pristine platinum (111) surface, one impact of a neutral 6.8 eV Xe atom, 30° off-normal incidence, aimed along a line 1.76 Å from one top-layer Pt atom and 1.02 Å from another, substrate temperature 0 K, depths relative to the highest substrate atom, negative above it / r2SCAN molecular dynamics (remark: one trajectory, not a mean) / kinetic energy of the projectile (at 113.7 fs) 2.95 eV / kinetic energy of the projectile (at 149.7 fs) 2.44 eV / kinetic energy of the projectile (at 215.7 fs) 2.87 eV / kinetic energy of the projectile (at 245.7 fs) 2.89 eV / kinetic energy of the projectile (at 275.7 fs) 2.87 eV / kinetic energy of the projectile (at 335.7 fs) 2.80 eV
SiH3(NMe2) adsorbed on bare wurtzite ZnO(10-10), molecular adsorption, coverage 0.75 nm⁻² / ωB97M-V//r2SCAN+rVV10 (remark: not checked against measurements; at best metastable, as a reacted form is lower in r2SCAN+rVV10) / adsorption energy (negative if bound) -1.53 eV
C (Fd3̄m, #227), In_C at the ISF on the (111) plane, charge state -1, relative to its bulk site / r2SCAN (VASP) (remark: not checked against measurements) / site energy (0.3 Å from the fault's middle, in hexagonal stacking) -1.021 eV / site energy (1.8 Å from the fault's middle, in hexagonal stacking) -0.355 eV / site energy (2.3 Å from the fault's middle, in cubic stacking) -0.513 eV / site energy (3.9 Å from the fault's middle, in cubic stacking) 0.175 eV / site energy (10.1 Å from the fault's middle, in cubic stacking) 0.000 eV
gas-phase dissociative electron attachment e⁻ + TiCp(OMe) → TiCp + OCH3⁻ / PBE0-D3(BJ)//ωB97X-D3(BJ) (remark: not checked against measurements; a ground state's spin is unsure) / thermochemical threshold energy at 0 K 3.46 eV
substrate-free Hf₀.₅Zr₀.₅O₂ film 5 cation layers thick, cut parallel to the (111) plane of the monoclinic P21/c crystal, alternating planes of hafnium and zirconium, uptake of 3 H₂O per 49 Å² cell on each face / one-shot HSE06 on r2SCAN+rVV10 orbitals and geometries (remark: not checked against measurements; sensitive to the arrangement of H) / change in ionisation energy from the bare film (from the bulk band edge, mean of both faces) -0.57 eV
the gas-phase reaction GaH2(hmds) → GaH + SiMe3(NHSiMe3), hmds: bis(trimethylsilyl)amido / transition-state theory on ωB97M(2)//PBE0-D3(BJ) (remark: not checked against measurements) / log10 of the high-pressure rate constant in s⁻¹ (200 °C) -14.1 / log10 of the high-pressure rate constant in s⁻¹ (300 °C) -9.4 / log10 of the high-pressure rate constant in s⁻¹ (400 °C) -6.0
gaseous bis(dimethylamino)dimethylsilane (SiMe2(NMe2)2), C atom (bonded to 3 H and Si; one of 2 alike), gas phase, single molecule / r2SCAN+rVV10 / bond length C-H 1.09 Å / bond length C-Si 1.87 Å
pristine iridium (111) substrate, Si atom (in C6H18N3Si; bonded to 3 N, and to Ir of the surface) of reacted SiH(NMe2)3 (split into C6H18N3Si (on Ir) and H (on Ir)), surface coverage 0.98 nm⁻² / RPBE ΔSCF on r2SCAN+rVV10 geometries (remark: not checked against measurements; other products may be lower) / core-level Si 2p3/2 binding-energy shift (relative to Si bonded to H and 3 N in gaseous SiH(NMe2)3, after adding the adsorbate-free surface's work function) 0.20 eV